Relaxed structures from a DFT study of Mn substituting for Al at the coincidence interface of RhAl(110) with O-terminated α-quartz SiO2(0001)

They can include metastable forms and reference structures, such as a clean host or a free molecule. Learned potentials proposed many of the starting structures, and made any amorphous part.

A periodic cell (Al60MnO72Rh61Si30, net moment 4.5 μB), relaxed in r2SCAN with the first 38 atoms held:
224
Lattice="0 8.4245 0 -14.8926 0 0 0.5693 0.2004 23.4122" pbc="T T T"
Al -10.177 3.389 0.026
Al -4.3 7.672 0.021
Rh -2.67 1.131 0.125
Al -13.15 7.569 0.123
Rh -14.691 1.071 0.217
Rh -8.863 1.084 0.192
Rh -11.723 1.167 0.22
Rh -5.828 1.233 0.186
Rh -11.788 5.259 0.218
Rh -14.634 5.407 0.199
Rh -8.808 5.444 0.193
Rh -5.75 5.397 0.224
Rh -2.781 5.425 0.198
Si -7.641 7.001 20.704
Si -2.621 7.114 20.727
Si -10.2 2.523 20.787
Si -0.187 2.791 20.788
Si -5.125 2.963 20.756
Si -12.622 6.789 20.821
O -1.437 8.027 21.31
O -3.936 3.695 21.536
O -11.61 2.44 21.59
O -14.025 6.661 21.62
O -8.972 6.839 21.62
O -6.437 7.47 21.654
O -1.427 2.673 21.831
O -6.325 2.757 21.832
O -9.073 2.814 21.922
O -14.063 3.468 21.922
O -3.625 6.866 21.979
O -11.574 7.216 22.04
Al -0.347 7.653 22.608
Al -12.498 3.417 22.828
Al -9.851 7.687 22.899
Al -3.614 3.521 23.243
Al -6.742 3.625 23.315
Al -0.682 3.595 23.274
Al -6.664 7.776 23.361
Al -1.287 1.24 2.146
Al -7.277 1.262 2.139
Al -4.256 1.269 2.085
Rh -2.769 3.34 2.111
Rh -14.691 3.365 2.129
Al -7.253 5.483 2.132
Al -1.296 5.471 2.119
Al -13.203 1.261 2.173
Al -10.226 1.251 2.178
Rh -11.707 3.347 2.186
Rh -8.718 3.375 2.159
Rh -5.757 3.372 2.155
Al -13.199 5.45 2.196
Al -10.231 5.478 2.17
Al -4.263 5.468 2.155
Rh -14.703 7.541 2.191
Rh -11.682 7.567 2.185
Rh -8.729 7.581 2.186
Rh -5.757 7.597 2.161
Rh -2.79 7.596 2.164
Al -13.201 3.362 4.22
Al -10.223 3.372 4.228
Al -7.233 3.376 4.231
Al -4.269 3.365 4.198
Al -1.281 3.364 4.184
Rh -2.777 5.463 4.244
Al -13.198 7.574 4.214
Al -7.254 7.588 4.224
Al -4.256 7.589 4.209
Al -1.299 7.572 4.225
Rh -14.689 1.255 4.256
Rh -11.707 1.264 4.289
Rh -8.731 1.288 4.28
Rh -5.756 1.273 4.253
Rh -2.781 1.276 4.251
Rh -14.696 5.47 4.274
Rh -11.706 5.479 4.286
Rh -8.725 5.475 4.277
Rh -5.757 5.488 4.264
Al -10.205 7.581 4.252
Rh -14.689 3.368 6.312
Rh -11.708 3.38 6.341
Rh -8.732 3.387 6.344
Rh -5.758 3.384 6.336
Rh -2.78 3.369 6.3
Rh -14.681 7.581 6.323
Rh -11.717 7.589 6.344
Rh -8.736 7.597 6.336
Rh -5.749 7.591 6.315
Rh -2.779 7.58 6.312
Al -13.194 1.261 6.379
Al -10.213 1.273 6.404
Al -7.237 1.26 6.409
Al -4.28 1.267 6.368
Al -1.287 1.256 6.353
Al -13.199 5.479 6.387
Al -10.216 5.482 6.395
Al -7.243 5.502 6.413
Al -4.265 5.478 6.37
Al -1.295 5.476 6.37
Rh -14.672 1.248 8.426
Rh -2.766 1.233 8.387
Rh -11.71 1.281 8.443
Al -1.287 3.347 8.379
Al -13.211 3.375 8.429
Al -7.258 3.381 8.444
Al -4.267 3.372 8.431
Rh -2.782 5.478 8.396
Rh 0.205 5.484 8.426
Al -10.225 7.594 8.442
Al -4.337 7.581 8.439
Al -1.238 7.59 8.43
Rh -8.742 1.289 8.47
Rh -5.733 1.29 8.473
Al -10.226 3.382 8.485
Rh -11.716 5.471 8.457
Rh -8.746 5.488 8.463
Rh -5.738 5.472 8.483
Al -13.211 7.58 8.474
Mn -7.222 7.609 8.526
Rh 0.123 3.402 10.344
Rh -11.774 3.283 10.407
Rh -8.717 3.337 10.408
Rh -5.75 3.298 10.428
Rh -2.798 3.427 10.365
Rh -11.743 7.547 10.392
Rh -2.745 7.477 10.352
Rh -8.803 7.55 10.432
Rh 0.181 7.444 10.497
Rh -5.683 7.598 10.578
Al -13.299 1.232 10.717
Al -4.086 1.227 10.696
Al -10.266 1.319 10.705
Rh -1.352 1.252 10.675
Al -7.262 5.583 10.653
Al -13.206 5.449 10.768
Al -1.323 5.397 10.826
Al -10.191 5.458 10.769
Al -7.194 1.246 10.908
Al -4.251 5.504 10.873
O -9.861 0.307 12.135
O -12.638 4.487 12.186
O -7.071 4.638 12.169
O -13.388 1.486 12.443
O -4.078 1.417 12.547
O -10.364 5.653 12.512
O -7.593 1.453 12.631
Al -1.766 7.461 12.564
Al -3.994 3.25 12.651
O -4.582 5.086 12.685
O -1.432 5.643 12.7
O -5.456 7.606 12.805
O -0.197 7.994 13.024
Si -8.767 0.589 13.324
Si -11.481 4.811 13.304
Si -6.058 4.807 13.402
Si -4.496 0.182 13.533
Si -13.953 0.56 13.614
O -2.551 3.368 13.569
O -10.759 3.494 13.919
O -8.156 7.638 13.921
O -5.45 3.328 13.985
Si -1.627 4.598 13.95
O -2.988 7.82 13.989
O -12.74 8.108 14.245
O -0.228 4.013 14.497
O -12.211 5.546 14.545
O -9.541 1.289 14.564
O -6.785 5.51 14.65
O 0.254 1.404 14.812
O -4.926 0.938 14.905
O -2.313 5.51 15.108
Si -10.293 2.58 15.157
Si -7.716 6.76 15.183
Si -12.643 6.893 15.3
Si -5.354 2.419 15.386
Si -0.176 2.763 15.536
Si -2.779 6.992 15.474
O -11.609 2.205 16.021
O -6.802 2.412 16.032
O -9.063 6.334 15.981
O -14.089 6.727 16.014
O -4.214 6.963 16.145
O -1.63 2.564 16.205
O -9.26 3.301 16.188
O -4.232 3.071 16.34
O -6.782 7.538 16.252
O -11.548 7.201 16.439
O -1.639 7.688 16.365
O -14.01 3.132 16.684
Si -7.917 3.018 17.037
Si -10.089 6.969 17.07
Si -0.26 7.222 17.115
Si -5.448 7.343 17.131
Si -12.525 2.812 17.2
Si -2.848 2.926 17.188
O -7.399 4.411 17.645
O -9.597 8.415 17.587
O -11.936 4.194 17.779
O -5.149 0.318 17.873
O 0.282 8.497 17.946
O -2.54 4.305 17.972
O -0.534 5.994 18.119
O -5.56 6.144 18.196
O -2.986 1.738 18.265
O -8.108 1.985 18.258
O -12.595 1.732 18.396
O -10.186 6.01 18.375
Si -8.856 0.683 18.837
Si -6.462 4.97 18.837
Si -4.046 0.754 18.981
Si -11.106 4.845 18.995
Si -1.423 4.94 18.957
Si -13.614 0.685 19.061
O -5.542 3.787 19.419
O -0.459 3.774 19.543
O -3.3 7.839 19.456
O -7.823 8.071 19.496
O -10.196 3.737 19.715
O -12.714 7.945 19.715
O -9.9 1.146 19.993
O -7.356 5.556 20.035
O -12.137 5.432 20.111
O 0.428 1.422 20.221
O -4.717 1.478 20.24
O -2.107 5.675 20.204

A periodic cell (Al60MnO72Rh61Si30, net moment 4.4 μB), relaxed in r2SCAN with the first 38 atoms held:
224
Lattice="0 8.4245 0 -14.8926 0 0 0.5693 0.2004 23.4122" pbc="T T T"
Al -10.177 3.389 0.026
Al -4.3 7.672 0.021
Rh -2.67 1.131 0.125
Al -13.15 7.569 0.123
Rh -14.691 1.071 0.217
Rh -8.863 1.084 0.192
Rh -11.723 1.167 0.22
Rh -5.828 1.233 0.186
Rh -11.788 5.259 0.218
Rh -14.634 5.407 0.199
Rh -8.808 5.444 0.193
Rh -5.75 5.397 0.224
Rh -2.781 5.425 0.198
Si -7.641 7.001 20.704
Si -2.621 7.114 20.727
Si -10.2 2.523 20.787
Si -0.187 2.791 20.788
Si -5.125 2.963 20.756
Si -12.622 6.789 20.821
O -1.437 8.027 21.31
O -3.936 3.695 21.536
O -11.61 2.44 21.59
O -14.025 6.661 21.62
O -8.972 6.839 21.62
O -6.437 7.47 21.654
O -1.427 2.673 21.831
O -6.325 2.757 21.832
O -9.073 2.814 21.922
O -14.063 3.468 21.922
O -3.625 6.866 21.979
O -11.574 7.216 22.04
Al -0.347 7.653 22.608
Al -12.498 3.417 22.828
Al -9.851 7.687 22.899
Al -3.614 3.521 23.243
Al -6.742 3.625 23.315
Al -0.682 3.595 23.274
Al -6.664 7.776 23.361
Al -1.285 1.24 2.146
Al -7.278 1.26 2.139
Al -4.255 1.269 2.084
Rh -2.768 3.34 2.111
Rh -14.689 3.364 2.13
Al -7.254 5.484 2.132
Al -1.294 5.471 2.118
Al -10.226 1.249 2.178
Al -13.202 1.26 2.173
Rh -11.706 3.346 2.186
Rh -8.719 3.375 2.16
Rh -5.757 3.371 2.157
Al -13.198 5.451 2.196
Al -10.231 5.479 2.17
Al -4.262 5.468 2.155
Rh -14.702 7.541 2.192
Rh -11.682 7.567 2.184
Rh -8.73 7.582 2.185
Rh -5.756 7.597 2.162
Rh -2.788 7.596 2.164
Rh -2.78 1.275 4.25
Al -13.201 3.361 4.22
Al -10.225 3.371 4.229
Al -7.231 3.376 4.227
Al -4.267 3.365 4.197
Al -1.279 3.363 4.184
Rh -2.776 5.463 4.244
Al -13.195 7.574 4.215
Al -7.256 7.588 4.223
Al -4.256 7.588 4.209
Al -1.297 7.571 4.224
Rh -14.688 1.254 4.258
Rh -11.705 1.26 4.287
Rh -8.732 1.282 4.28
Rh -5.754 1.269 4.256
Rh -14.694 5.469 4.276
Rh -11.705 5.481 4.284
Rh -8.726 5.481 4.277
Rh -5.756 5.491 4.267
Al -10.203 7.581 4.258
Rh -14.692 3.367 6.314
Rh -11.719 3.38 6.326
Rh -8.715 3.387 6.326
Rh -5.75 3.383 6.339
Rh -2.779 3.368 6.299
Rh -14.681 7.58 6.323
Rh -11.71 7.588 6.344
Rh -5.762 7.591 6.333
Rh -2.782 7.579 6.31
Al -13.191 1.261 6.382
Al -10.213 1.285 6.422
Al -7.237 1.27 6.391
Al -4.276 1.265 6.364
Al -1.287 1.255 6.352
Al -13.197 5.479 6.39
Al -10.215 5.469 6.412
Al -7.241 5.49 6.398
Al -4.264 5.478 6.367
Al -1.293 5.474 6.37
Rh -8.722 7.598 6.353
Rh -14.678 1.247 8.425
Rh -2.771 1.23 8.386
Al -1.287 3.346 8.379
Al -13.193 3.374 8.431
Al -7.266 3.38 8.437
Al -4.268 3.368 8.426
Rh -2.786 5.476 8.395
Rh 0.201 5.481 8.428
Al -10.237 7.593 8.448
Al -4.318 7.578 8.433
Al -1.237 7.588 8.43
Rh -11.723 1.26 8.459
Rh -8.703 1.253 8.471
Rh -5.745 1.261 8.457
Mn -10.213 3.38 8.498
Rh -11.724 5.489 8.47
Rh -8.707 5.524 8.463
Rh -5.748 5.495 8.475
Al -13.214 7.578 8.482
Al -7.213 7.606 8.524
Rh 0.124 3.401 10.342
Rh -11.791 3.289 10.435
Rh -8.677 3.34 10.43
Rh -5.737 3.299 10.408
Rh -2.797 3.425 10.363
Rh -11.738 7.542 10.409
Rh -8.785 7.535 10.416
Rh -2.745 7.478 10.351
Rh 0.176 7.443 10.501
Rh -5.691 7.599 10.554
Al -13.303 1.224 10.716
Al -4.088 1.225 10.692
Al -10.248 1.335 10.686
Rh -1.354 1.253 10.676
Al -7.25 5.578 10.662
Al -10.184 5.441 10.767
Al -1.327 5.395 10.827
Al -13.214 5.452 10.777
Al -7.174 1.25 10.91
Al -4.253 5.505 10.868
O -9.83 0.32 12.109
O -12.662 4.484 12.2
O -7.094 4.647 12.186
O -13.391 1.482 12.442
O -4.088 1.416 12.543
O -10.397 5.678 12.503
O -7.567 1.451 12.634
Al -4.001 3.248 12.647
Al -1.773 7.461 12.564
O -4.593 5.083 12.677
O -1.438 5.642 12.701
O -5.468 7.603 12.8
O -0.206 7.996 13.027
Si -8.755 0.595 13.317
Si -11.494 4.82 13.305
Si -6.065 4.81 13.406
Si -4.508 0.179 13.528
Si -13.958 0.559 13.614
O -2.559 3.368 13.567
O -10.752 3.512 13.914
O -8.159 7.642 13.923
O -5.453 3.33 13.986
Si -1.635 4.597 13.95
O -2.997 7.818 13.987
O -12.745 8.106 14.243
O -9.541 1.301 14.546
O -0.235 4.014 14.497
O -12.219 5.545 14.554
O -6.782 5.515 14.659
O 0.253 1.406 14.812
O -4.933 0.937 14.901
Si -10.292 2.589 15.148
O -2.322 5.509 15.107
Si -7.719 6.764 15.185
Si -12.649 6.896 15.304
Si -5.357 2.418 15.385
Si -0.178 2.764 15.535
Si -2.787 6.992 15.472
O -11.61 2.211 16.009
O -6.805 2.412 16.032
O -9.069 6.336 15.979
O -14.095 6.732 16.016
O -4.222 6.964 16.143
O -1.631 2.564 16.206
O -9.26 3.301 16.187
O -4.234 3.067 16.339
O -6.79 7.543 16.258
O -11.553 7.206 16.441
O -1.647 7.688 16.364
O -14.01 3.135 16.681
Si -7.919 3.018 17.037
Si -10.093 6.971 17.07
Si -0.268 7.224 17.116
Si -5.453 7.344 17.133
Si -12.525 2.811 17.193
Si -2.85 2.924 17.188
O -7.402 4.411 17.647
O -9.6 8.415 17.587
O -11.936 4.189 17.78
O -5.151 0.319 17.875
O 0.272 8.496 17.95
O -2.545 4.303 17.974
O -0.541 5.992 18.117
O -5.563 6.145 18.196
O -2.986 1.736 18.265
O -8.11 1.985 18.258
O -12.595 1.724 18.384
O -10.189 6.01 18.374
Si -8.857 0.683 18.837
Si -6.463 4.969 18.838
Si -4.047 0.754 18.982
Si -11.107 4.844 18.995
Si -1.427 4.938 18.958
Si -13.616 0.683 19.058
O -5.543 3.786 19.419
O -0.461 3.773 19.543
O -3.3 7.838 19.456
O -7.824 8.07 19.496
O -10.195 3.737 19.715
O -12.715 7.943 19.713
O -9.9 1.145 19.993
O -7.357 5.555 20.037
O -12.138 5.431 20.112
O 0.432 1.425 20.22
O -4.717 1.478 20.241
O -2.108 5.674 20.205

A slab (Al60MnO72Rh61Si30, net moment 4.2 μB), relaxed in r2SCAN with the first 38 atoms held:
224
Lattice="0 8.4245 0 -14.8926 0 0 0 0 36.87" pbc="T T F"
Si -5.125 2.963 15.341
Si -7.641 7.001 15.289
Si -2.621 7.114 15.312
Si -10.2 2.523 15.372
Si -0.187 2.791 15.373
Si -12.622 6.789 15.406
O -1.437 8.027 15.895
O -3.936 3.695 16.121
O -11.61 2.44 16.175
O -14.025 6.661 16.205
O -8.972 6.839 16.205
O -6.437 7.47 16.239
O -1.427 2.673 16.416
O -6.325 2.757 16.416
O -9.073 2.814 16.507
O -14.063 3.468 16.507
O -3.625 6.866 16.564
O -11.574 7.216 16.624
Al -0.347 7.653 17.193
Al -12.498 3.417 17.413
Al -9.851 7.687 17.483
Al -3.614 3.521 17.828
Al -6.742 3.625 17.899
Al -0.682 3.595 17.859
Al -6.664 7.776 17.946
Al -9.608 3.59 18.023
Al -3.731 7.873 18.018
Rh -2.101 1.332 18.122
Al -12.581 7.77 18.12
Rh -14.122 1.272 18.214
Rh -8.294 1.284 18.189
Rh -11.154 1.368 18.217
Rh -5.258 1.433 18.183
Rh -11.219 5.459 18.215
Rh -14.065 5.607 18.196
Rh -8.239 5.644 18.19
Rh -5.18 5.597 18.221
Rh -2.212 5.625 18.195
O -2.744 1.037 6.501
O -8.441 1.503 6.648
O -6.138 5.407 6.628
O -11.152 5.582 6.608
O -4.097 1.056 6.682
O -13.619 1.516 6.818
O -1.944 4.703 6.779
O -10.154 6.411 7.569
O -5.236 6.355 7.574
O -7.54 2.228 7.773
O -12.612 2.357 7.754
Si -8.527 0.999 8.183
Si -3.429 1.281 8.245
Si -11.075 5.22 8.182
Si -6.111 5.15 8.224
Si -2.045 4.265 8.333
Si -13.465 1.126 8.384
O -2.78 2.788 8.408
O -10.4 3.883 8.718
O -7.963 8.018 8.659
O -12.763 8.186 8.822
O -2.748 8.323 8.81
O -5.372 3.912 8.886
O -9.789 1.352 9.122
O -0.625 3.975 9.097
O -2.642 5.587 9.111
O -4.757 1.389 9.218
O -7.348 5.527 9.183
O -12.265 5.625 9.191
O -14.657 1.448 9.416
Si -10.301 2.716 9.818
Si -7.879 6.907 9.823
Si -2.875 7.042 9.809
Si -12.751 6.988 9.908
Si -5.295 2.707 9.957
Si -0.334 2.79 10.141
O -11.74 2.403 10.497
O -9.328 6.582 10.476
O -14.215 6.784 10.521
O -4.345 6.966 10.496
O -6.759 2.419 10.594
O -1.682 2.393 10.93
O -9.273 3.176 10.972
O -1.809 7.322 11.016
O -6.888 7.452 10.976
O -4.262 3.16 11.123
O -11.751 7.339 11.131
O -14.119 3.274 11.213
Si -5.422 7.316 11.645
Si -12.657 2.885 11.744
Si -7.83 2.985 11.665
Si -10.26 7.104 11.691
Si -0.361 7.159 11.691
Si -2.864 2.931 11.886
O -9.689 0.087 12.223
O -7.354 4.411 12.238
O -5.077 0.29 12.392
O -12.023 4.2 12.416
O -14.749 0.05 12.515
O -2.445 4.347 12.541
O -12.723 1.698 12.841
O -0.383 5.97 12.783
O -5.463 6.132 12.752
O -7.977 1.952 12.902
O -10.267 6.046 12.927
O -3.006 1.811 13.032
Si -8.833 0.705 13.441
Si -6.4 4.995 13.406
Si -13.698 0.651 13.59
Si -4.081 0.746 13.585
Si -11.129 4.848 13.582
Si -1.36 4.96 13.558
O -5.506 3.806 14.016
O -0.426 3.775 14.144
O -3.324 7.839 14.069
O -7.843 8.045 14.074
O -10.203 3.737 14.288
O -12.767 7.931 14.273
O -9.878 1.15 14.603
O -7.311 5.573 14.606
O -12.12 5.423 14.74
O -14.468 1.421 14.797
O -4.812 1.446 14.836
O -2.077 5.683 14.799
Al -0.719 1.443 20.143
Al -6.706 1.46 20.133
Al -3.685 1.47 20.082
Rh -2.2 3.541 20.117
Rh -14.126 3.568 20.134
Al -6.683 5.681 20.123
Al -3.691 5.667 20.149
Al -0.728 5.673 20.113
Al -9.659 1.45 20.171
Al -12.638 1.463 20.168
Rh -11.141 3.545 20.185
Rh -8.148 3.574 20.157
Rh -5.184 3.569 20.157
Al -12.632 5.651 20.189
Al -9.666 5.677 20.16
Rh -14.136 7.744 20.19
Rh -11.118 7.768 20.183
Rh -8.161 7.779 20.183
Rh -5.186 7.797 20.16
Rh -2.22 7.8 20.17
Al -12.637 3.562 22.226
Al -9.661 3.568 22.225
Al -6.659 3.572 22.227
Al -3.695 3.566 22.21
Al -0.713 3.566 22.198
Rh -2.207 5.667 22.245
Al -12.634 7.777 22.218
Al -9.638 7.781 22.243
Al -6.682 7.788 22.222
Al -3.688 7.792 22.213
Al -0.73 7.778 22.23
Rh -14.124 1.459 22.258
Rh -11.144 1.461 22.287
Rh -8.163 1.482 22.273
Rh -5.181 1.466 22.255
Rh -2.211 1.481 22.261
Rh -14.129 5.672 22.269
Rh -11.14 5.677 22.276
Rh -8.159 5.672 22.269
Rh -5.186 5.69 22.256
Rh -14.12 3.576 24.333
Rh -8.167 3.578 24.345
Rh -5.184 3.58 24.338
Rh -2.206 3.583 24.335
Al -3.696 5.677 24.348
Rh -14.12 7.788 24.331
Rh -11.138 7.787 24.348
Rh -8.162 7.796 24.347
Rh -5.188 7.789 24.346
Rh -2.215 7.785 24.332
Al -12.641 1.47 24.37
Al -9.657 1.473 24.37
Al -6.66 1.474 24.364
Al -3.69 1.476 24.373
Al -0.728 1.469 24.359
Rh -11.142 3.58 24.352
Al -12.633 5.681 24.354
Al -9.648 5.681 24.361
Al -6.679 5.682 24.352
Al -0.719 5.681 24.354
Rh -14.125 1.457 26.421
Rh -11.143 1.474 26.43
Rh -8.168 1.472 26.421
Rh -5.192 1.5 26.441
Rh -2.187 1.475 26.433
Rh -14.105 5.699 26.401
Rh -11.137 5.681 26.42
Rh -8.168 5.687 26.42
Rh -5.198 5.655 26.408
Rh -2.212 5.676 26.398
Al -12.638 3.575 26.476
Al -9.654 3.578 26.488
Al -6.701 3.576 26.468
Al -3.688 3.559 26.498
Al -0.695 3.562 26.465
Al -12.61 7.795 26.456
Al -9.656 7.791 26.484
Al -6.68 7.791 26.472
Al -3.719 7.813 26.466
Al -0.708 7.805 26.465
Rh -5.228 7.762 28.45
Rh -11.151 3.562 28.477
Rh -8.167 3.577 28.484
Rh -5.21 3.609 28.545
Rh -14.115 3.661 28.458
Rh -2.189 3.712 28.522
Al -3.741 5.74 28.542
Rh -14.092 7.713 28.476
Rh -2.187 7.665 28.453
Rh -11.147 7.8 28.474
Rh -8.171 7.796 28.475
Al -12.754 1.48 28.633
Al -9.655 1.471 28.622
Al -6.659 1.471 28.636
Al -12.6 5.674 28.642
Al -9.664 5.685 28.63
Al -6.703 5.691 28.646
Al -0.673 5.678 28.612
Mn -3.589 1.412 28.74
Rh -0.704 1.508 28.817
Al -0.734 8.156 30.334
Al -3.674 3.605 30.357

A slab (Al60MnO72Rh61Si30, net moment 4.5 μB), relaxed in r2SCAN with the first 38 atoms held:
224
Lattice="0 8.4245 0 -14.8926 0 0 0 0 36.87" pbc="T T F"
Si -5.125 2.963 15.341
Si -7.641 7.001 15.289
Si -2.621 7.114 15.312
Si -10.2 2.523 15.372
Si -0.187 2.791 15.373
Si -12.622 6.789 15.406
O -1.437 8.027 15.895
O -3.936 3.695 16.121
O -11.61 2.44 16.175
O -14.025 6.661 16.205
O -8.972 6.839 16.205
O -6.437 7.47 16.239
O -1.427 2.673 16.416
O -6.325 2.757 16.416
O -9.073 2.814 16.507
O -14.063 3.468 16.507
O -3.625 6.866 16.564
O -11.574 7.216 16.624
Al -0.347 7.653 17.193
Al -12.498 3.417 17.413
Al -9.851 7.687 17.483
Al -3.614 3.521 17.828
Al -6.742 3.625 17.899
Al -0.682 3.595 17.859
Al -6.664 7.776 17.946
Al -9.608 3.59 18.023
Al -3.731 7.873 18.018
Rh -2.101 1.332 18.122
Al -12.581 7.77 18.12
Rh -14.122 1.272 18.214
Rh -8.294 1.284 18.189
Rh -11.154 1.368 18.217
Rh -5.258 1.433 18.183
Rh -11.219 5.459 18.215
Rh -14.065 5.607 18.196
Rh -8.239 5.644 18.19
Rh -5.18 5.597 18.221
Rh -2.212 5.625 18.195
O -2.747 1.036 6.499
O -8.44 1.504 6.647
O -6.132 5.412 6.63
O -11.152 5.581 6.606
O -4.101 1.059 6.68
O -13.617 1.518 6.816
O -1.943 4.705 6.779
O -10.154 6.411 7.567
O -5.231 6.357 7.58
O -7.54 2.228 7.773
O -12.612 2.358 7.756
Si -8.527 0.999 8.182
Si -3.429 1.281 8.244
Si -11.075 5.219 8.18
Si -6.109 5.152 8.225
Si -2.045 4.266 8.331
Si -13.466 1.126 8.382
O -2.78 2.788 8.406
O -10.4 3.882 8.717
O -7.963 8.018 8.658
O -12.766 8.185 8.819
O -2.748 8.323 8.808
O -5.372 3.911 8.886
O -9.789 1.352 9.121
O -0.625 3.974 9.097
O -2.642 5.587 9.109
O -4.757 1.389 9.218
O -7.347 5.528 9.182
O -12.264 5.625 9.189
O -14.66 1.446 9.412
Si -10.301 2.716 9.816
Si -7.879 6.907 9.822
Si -2.875 7.043 9.807
Si -12.751 6.987 9.906
Si -5.295 2.707 9.957
Si -0.335 2.789 10.14
O -11.739 2.403 10.497
O -9.328 6.583 10.475
O -14.214 6.783 10.52
O -4.344 6.967 10.496
O -6.758 2.418 10.594
O -1.683 2.392 10.929
O -9.272 3.176 10.97
O -1.809 7.323 11.014
O -6.888 7.452 10.974
O -4.262 3.16 11.123
O -11.75 7.34 11.128
O -14.119 3.271 11.211
Si -5.422 7.316 11.645
Si -12.657 2.884 11.744
Si -7.829 2.985 11.665
Si -10.26 7.104 11.69
Si -0.361 7.159 11.69
Si -2.864 2.931 11.886
O -9.69 0.086 12.224
O -7.354 4.411 12.238
O -5.077 0.29 12.392
O -12.025 4.199 12.417
O -14.748 0.05 12.514
O -2.445 4.347 12.541
O -12.723 1.697 12.841
O -0.383 5.971 12.782
O -5.463 6.132 12.752
O -7.978 1.952 12.901
O -10.269 6.045 12.925
O -3.006 1.811 13.032
Si -8.834 0.704 13.441
Si -6.4 4.995 13.406
Si -13.699 0.651 13.589
Si -4.081 0.746 13.585
Si -11.13 4.848 13.581
Si -1.36 4.96 13.558
O -5.506 3.807 14.017
O -0.426 3.776 14.144
O -3.325 7.839 14.07
O -7.843 8.045 14.074
O -10.204 3.736 14.288
O -12.768 7.93 14.273
O -9.878 1.15 14.603
O -7.311 5.573 14.606
O -12.12 5.423 14.74
O -14.468 1.421 14.796
O -4.812 1.446 14.836
O -2.077 5.683 14.799
Al -0.718 1.443 20.142
Al -6.706 1.46 20.132
Al -3.685 1.471 20.08
Rh -2.2 3.543 20.117
Rh -14.127 3.569 20.133
Al -6.682 5.682 20.124
Al -0.729 5.674 20.114
Al -9.66 1.449 20.17
Al -12.637 1.463 20.166
Rh -11.141 3.546 20.184
Rh -8.148 3.575 20.157
Rh -5.184 3.57 20.158
Al -12.632 5.651 20.19
Al -9.664 5.677 20.161
Al -3.691 5.668 20.15
Rh -14.136 7.743 20.189
Rh -11.118 7.767 20.182
Rh -8.161 7.779 20.183
Rh -5.186 7.797 20.161
Rh -2.221 7.8 20.17
Al -12.637 3.562 22.224
Al -9.66 3.568 22.225
Al -6.659 3.573 22.228
Al -3.695 3.567 22.21
Al -0.714 3.567 22.197
Rh -2.208 5.669 22.249
Al -12.633 7.776 22.216
Al -9.637 7.78 22.243
Al -6.683 7.787 22.223
Al -3.689 7.792 22.214
Al -0.73 7.778 22.229
Rh -14.123 1.458 22.253
Rh -11.144 1.46 22.285
Rh -8.164 1.481 22.27
Rh -5.181 1.467 22.254
Rh -2.211 1.482 22.259
Rh -14.131 5.672 22.27
Rh -11.139 5.676 22.276
Rh -8.156 5.672 22.273
Rh -5.186 5.691 22.261
Al -0.719 1.469 24.346
Rh -14.12 3.574 24.33
Rh -8.167 3.575 24.346
Rh -5.185 3.581 24.34
Rh -2.206 3.583 24.337
Rh -14.12 7.787 24.329
Rh -11.138 7.784 24.346
Rh -8.162 7.794 24.348
Rh -5.188 7.792 24.348
Rh -2.215 7.788 24.335
Al -12.64 1.468 24.369
Al -9.659 1.471 24.369
Al -6.666 1.474 24.354
Al -3.69 1.477 24.369
Rh -11.143 3.578 24.351
Al -12.634 5.679 24.353
Al -9.646 5.679 24.363
Al -6.672 5.682 24.367
Al -3.697 5.679 24.356
Al -0.726 5.681 24.363
Rh -14.128 1.454 26.42
Rh -11.146 1.471 26.431
Rh -8.167 1.469 26.419
Rh -5.19 1.502 26.424
Rh -2.181 1.479 26.422
Rh -14.105 5.694 26.399
Rh -11.138 5.677 26.418
Rh -8.169 5.684 26.424
Rh -5.197 5.659 26.433
Rh -2.215 5.678 26.419
Al -12.638 3.573 26.475
Al -9.656 3.574 26.487
Al -6.703 3.579 26.47
Al -3.693 3.588 26.494
Al -0.691 3.567 26.457
Al -12.61 7.791 26.453
Al -9.658 7.788 26.483
Al -6.682 7.79 26.475
Al -3.722 7.779 26.466
Al -0.706 7.802 26.459
Rh -2.183 7.742 28.447
Al -3.59 1.404 28.544
Rh -5.212 3.504 28.547
Rh -11.153 3.552 28.477
Rh -8.175 3.575 28.484
Rh -2.19 3.606 28.508
Rh -14.115 3.675 28.456
Rh -14.09 7.675 28.471
Rh -11.15 7.795 28.473
Rh -8.178 7.779 28.477
Rh -5.231 7.848 28.455
Al -12.771 1.471 28.64
Al -9.661 1.462 28.628
Al -6.724 1.462 28.646
Al -12.591 5.664 28.642
Al -9.67 5.677 28.629
Al -6.662 5.681 28.637
Al -0.737 5.663 28.594
Mn -3.743 5.739 28.738
Rh -0.64 1.492 28.839
Al -0.708 8.116 30.338
Al -3.664 3.557 30.351
